Calculated properties

Compound & System & Method & Remark & Oxygen-17 quadrupolar coupling C_Q [MHz] & η_Q \\
\hline
amorphous InGaZnO4 & O atom (bonded to 3 In and 1 Zn; 3.39 Å from the defect) at interstitial H (charge -1; as a hydroxyl; nearest metals In at 2.5 Å, In at 2.5 Å, In at 2.6 Å, Zn at 2.9 Å and Ga at 3.1 Å) & r²SCAN & such values missed their lab check; a learned potential made the glass; metals trap two of the electrons, and in HSE06 such forms are almost never as stable as charge +1; includes a lasting rearrangement of the glass & 4.51 & 0.35 \\
amorphous indium gallium zinc oxide with an atomic ratio of In:Ga:Zn = 3:1:1 & O atom (bonded to 3 In and 1 Ga at 1.99 to 2.24 Å), melt-quench model no. 4, without defects & r²SCAN & such values missed their lab check; a learned potential made the glass & -1.35 & 0.67 \\